formula & space group & system & method & remark & result \\
\hline
gaseous GaH3(PH3) & - & name: trihydrido(phosphine)gallium & binary-encounter-Bethe (BEB) theory on Hartree-Fock orbitals with an ωB97M-V threshold & not checked against measurements & total electron-impact ionization cross section at 100 eV 8.59 Å²; total electron-impact ionization cross section at 200 eV 6.63 Å²; total electron-impact ionization cross section at 500 eV 3.93 Å²; total electron-impact ionization cross section at 1000 eV 2.44 Å² \\
α-quartz SiO2(0001) with 9.7 F per nm² & - & recoil ejection of SiF2 from the surface, 1.44 nm² cell, 0 K, initial velocity along the outward normal given to the whole SiF2 unit, which is anchored by 2 Si-O bonds and whose Si sits 1.29 Å below the top atom & r²SCAN+rVV10 on r²SCAN geometries & not checked against measurements & unrelaxed removal energy of neutral SiF2 (all atoms fixed) 10.78 eV \\
acetic acid adsorbed on Si(100)-(2×1), with one H on each dimer atom & - & associative (non-dissociative) adsorption at 0.85 nm⁻² & RPBE-D3//r²SCAN+rVV10 & not checked against measurements; at best metastable, as a reacted form is lower in r2SCAN+rVV10 & electronic adsorption energy ΔE_ads, exothermic negative -0.26 eV \\
gas-phase electron-impact dissociative ionization Zr(NH2) + e⁻ → Zr⁺ + NH2 + 2e⁻ & - & - & B2GP-PLYP-D3(BJ)//ωB97X-D3(BJ) & not checked against measurements; a ground state's spin is unsure; spin-contaminated; an atom's spin-orbit lowering may be too small & thermochemical threshold at 0 K 10.45 eV \\
unpassivated, adsorbate-free Si(001) surface, 2×1 & - & reaction GeH4(g) → GeH3* + H* (dissociative adsorption; GeH3 goes to the Ga atom and H to the Si atom) at the two atoms of one dimer (bare Si and bare Ga), periodic surface cell, 2.36 nm² & transition-state theory on HSE06-D3(BJ)//r²SCAN+rVV10 & r2SCAN+rVV10 missed its lab check on barriers & log10 of the gas-surface reaction rate in s⁻¹ per free site at a reactant gas pressure of 1 Torr and 400 °C 2.8; log10 of the gas-surface reaction rate in s⁻¹ per free site at a reactant gas pressure of 1 Torr and 600 °C 3.2; log10 of the gas-surface reaction rate in s⁻¹ per free site at a reactant gas pressure of 1 Torr and 800 °C 3.4; log10 of the gas-surface reaction rate in s⁻¹ per free site at a reactant gas pressure of 1 Torr and 1000 °C 3.6; common logarithm of the rate constant in s⁻¹ for the adsorbed reactant to cross the barrier at 400 °C 8.7; common logarithm of the rate constant in s⁻¹ for the adsorbed reactant to cross the barrier at 600 °C 9.7 \\
amorphous oxide of In and Ga in the atomic ratio 1:1 & - & O atom (neighbours Ga at 1.81 Å (which has 4 O), Ga at 1.86 Å (4 O), In at 2.15 Å (6 O); 3.2 Å from the defect) at an O vacancy holding one H (charge +1; as H on metal; the missing O was bonded to 1 In and 2 Ga; nearest metals Ga at 1.7 Å, In at 2.2 Å, Ga at 2.8 Å, In at 3.4 Å and Ga at 3.6 Å) & r²SCAN & not checked against measurements; a learned potential made the glass; includes a lasting rearrangement of the glass; without the cell's charged background, about 0.2 eV higher per unit of positive charge; with the core hole its sign may differ & initial-state O 1s binding energy relative to the average for oxygen in the defect-free film 0.36 eV; initial-state contribution to the O 1s binding energy shift, referenced to the same atom with no defect present 0.56 eV \\
Si1 Ti1 & Pnma & N at a vacancy trap on the Ti sublattice & r²SCAN+rVV10 on rescaled r²SCAN geometries & not checked against measurements & log₁₀ cv for 50% N trapping at 100 °C (cv in vacancies per host atom) -9.6; log₁₀ cv for 50% N trapping at 400 °C (cv in vacancies per host atom) -5.3; log₁₀ cv for 50% N trapping at 800 °C (cv in vacancies per host atom) -3.4 \\
gas-phase dissociative ionization e⁻ + BCl3(SMe2) → BCl2(SMe2)⁺ + Cl + 2 e⁻ & - & - & ωB97M-V//ωB97X-D3(BJ) & not checked against measurements & thermochemical threshold at 0 K 10.29 eV \\